chlorinated rutile TiO2(110), with 2.6 terminal Cl and 2.6 bridging Cl per nm², C atom (bonded to H and 2 O) of intact adsorbed HCOOH, coverage 0.87 per nm² by r²SCAN+rVV10 => bond length d(C-H) 1.09 Å, shortest C–O bond length 1.23 Å, length of the longest carbon–oxygen bond 1.28 Å, height h above the top non-H atom of the adsorbate-free slab 0.6 Å
amorphous Si₃N₄ with surface densities of 4.3 F per nm² and 4.3 NH per nm², C atom (bonded to 2 H, O and C) of intact adsorbed EtOH, coverage 0.86 per nm² by r²SCAN+rVV10 (remark: one small patch, and a learned potential made the glass; the surface is metastable, as it has a lower form) => bond length d(C-H) 1.09 Å, bond length d(C-O) 1.46 Å, bond length d(C-C) 1.51 Å, height h above the top non-H atom of the adsorbate-free slab 1.2 Å
(101) surface of α-cristobalite SiO₂ with a single-silanol density of 4.9 nm⁻², C atom (in a molecule with no bond to the surface; bonded to 3 H and C; one of 3 alike) of intact adsorbed dicobalt hexacarbonyl tert-butylacetylene, coverage 0.61 per nm² by r²SCAN+rVV10 => bond length d(C-H) 1.09 Å, bond length d(C-C) 1.54 Å, height h above the top non-H atom of the adsorbate-free slab 2.2 Å
hydroxylated monoclinic HfO2(-111), with 2.3 terminal OH and 2.3 bridging OH per nm², C atom (in C6H15O3Ti; bonded to H, O and 2 C; one of 2 alike) of the adsorbed product of the step O-Ti(OiPr)3* + H2O → O-Ti(OH)(OiPr)2* + iPrOH (earlier: Ti(OiPr)4 binds at O-H and loses OiPr as iPrOH), coverage 0.76 per nm² by r²SCAN+rVV10 (remark: the product may have lower forms) => bond length d(C-H) 1.10 Å, bond length d(C-O) 1.45 Å, shortest C-C bond distance 1.51 Å, C-C bond length (max) 1.52 Å, height h above the top non-H atom of the adsorbate-free slab 1.4 Å
bare (111)-oriented copper surface, C atom (bonded to 2 H, C and Ru) of intact adsorbed RuCpEt(CO)2, coverage 1.14 per nm² by r²SCAN+rVV10 => bond length d(C-H) 1.09 Å, bond length d(C-C) 1.51 Å, bond length d(C-Ru) 2.20 Å, height h above the top non-H atom of the adsorbate-free slab 3.8 Å
bare (110)-oriented molybdenum surface, C atom (bonded to 3 H and C; one of 2 alike) of intact adsorbed SiH3(NEt2), coverage 0.89 per nm² by r²SCAN+rVV10 (remark: at best metastable, as a reacted form is lower) => bond length d(C-H) 1.09 Å, bond length d(C-C) 1.52 Å, height h above the top non-H atom of the adsorbate-free slab 4.5 Å
a-Al₂O₃ functionalized with OH at 7.2 groups/nm², C atom (bonded to 2 H, C and S) of intact adsorbed HexSH, coverage 0.45 per nm² by r²SCAN+rVV10 (remark: one small patch, and a learned potential made the glass; the surface is metastable, as it has a lower form) => bond length d(C-H) 1.09 Å, bond length d(C-C) 1.52 Å, bond length d(C-S) 1.82 Å, height h above the top non-H atom of the adsorbate-free slab 1.2 Å